First-principles data

Compound & Symmetry & Functional & Enthalpy of formation [eV per atom] & observed \\
\hline
orthorhombic Pd$_2$B$_2$O$_5$ & Pmma & r2SCAN & -1.46 & - \\
Mg2HfB6 & P6/mmm & r2SCAN & -0.45 & - \\
rhombohedral VAsO$_3$ & R$\bar{3}$ & r²SCAN+rVV10 & -2.03 & - \\
Cd5Zn19O24 & Pmm2 & HSE06 & -1.41 & - \\
rhombohedral Cu$_2$SbI$_2$ & R3m & HSE06+D3 & -0.16 & - \\
Ca3(AsO4)2 & P21/c & r2SCAN & -2.47 & Ca3(AsO4)2 (R3c): formation enthalpy = -3330.5 kJ/mol (298 K) \\
monoclinic CoSiSe & P2$_1$/c & r²SCAN+rVV10 & -0.27 & - \\
MgTiON & P4/mmm & r2SCAN & -2.25 & - \\
KTaSi2O7 & P4bm & r2SCAN & -3.01 & - \\
CuAuSiSe3 & Cc & r²SCAN+rVV10 & -0.27 & - \\
tetragonal BaTeO$_3$ & P4$_1$ & r2SCAN & -2.06 & - \\
O1-CoO$_2$ & P$\bar{3}$m1 & r²SCAN+U & -0.83 & - \\
scheelite-type NaSmW$_2$O$_8$ & I$\bar{4}$ & r²SCAN+rVV10 & -2.77 & - \\
BeGaNS & P3m1 & r2SCAN & -0.89 & - \\
tetragonal Tb$_2$MgGe$_2$H & P4/mbm & PBEsol & -0.77 & - \\
PbZnO2 & Pbca & HSE06 & -1.18 & - \\